DFT results

a free-standing (100) film of 6 cation layers cut from non-polar orthorhombic (Pbcn) Hf0.5Zr0.5O2, indexed on a 4.9 × 5.7 × 5.2 Å cell, Hf and Zr in alternate planes, with 2 H2O taken up on each face per 30 Å² cell
functional: one-shot HSE06 on r2SCAN+rVV10 orbitals and geometries
remark: this method missed its lab check; sensitive to the arrangement of H; the k-mesh can miss a band edge
ionisation energy (from the bulk band edge, mean of both faces): 8.25 eV

slab model of the monoclinic ZrO2 (-111) surface (P21/c, free-standing, 5 cation layers), -3% in-plane biaxial strain, unpassivated
functional: one-shot HSE06 on r2SCAN+rVV10 orbitals and geometries
remark: not checked against measurements; the k-mesh can miss a band edge
ionisation energy (mean of both faces): 7.91 eV
electron affinity (mean of both faces): 2.60 eV
calculated band gap (counting any surface states): 5.30 eV